First-principles data

amorphous indium gallium zinc oxide (In:Ga:Zn = 2:1:1 in atomic ratio) with interstitial hydrogen (charge +1, as a hydroxyl whose O is bonded to In at 2.18 Å, In at 2.28 Å, In at 2.38 Å, with the next O 2.0 Å from H) was studied in DFT-r2SCAN (remark: a learned potential made the glass; this method's wavenumbers just missed their lab check), where its ω(O-H), harmonic stretch equals 3518 1/cm, its length of the O–H bond equals 0.977 Å and its Bader net charge on hydrogen equals 0.59 e.
Within optB88-vdW//rev-vdW-DF2, breakdown of Ti(C6H6)(NH2) already adsorbed on N/Ti-terminated TiN(100) into Ti(C6H6)* and NH2* (remark: this method puts whole depositions too far uphill) is found to have a reaction energy E_rxn, non-interacting separate adsorbates of 1.36 eV.